First-principles data

an extra O atom in amorphous Ti38B25N37, mean over cells, without zero-point energy
functional: RPBE on rescaled r2SCAN geometries
remark: not checked against measurements; a cell of the glass isn't fully settled; the settled glass's own saddles weren't calculated, which makes the barrier unsure; for H in metallic glasses such barriers are mostly above the measured ones; a learned potential made the glass
permeation activation energy E_P per atom relative to O2 gas in its triplet state: -0.85 eV

excess chlorine atom in a-TaC, in one cell, at the highest saddle of the easiest endless path, with nearby atoms Ta 2.36, Ta 2.39, Ta 2.44, C 2.50, C 2.50, Ta 2.86, Ta 2.97 Å away, without zero-point energy
functional: PBEsol on rescaled r2SCAN geometries
remark: not checked against measurements; an unconverged hop may be higher; for H in metallic glasses such barriers are mostly above the measured ones; a learned potential made the glass
per-atom activation energy of the permeation coefficient with Cl2 gas as the reference state: 4.24 eV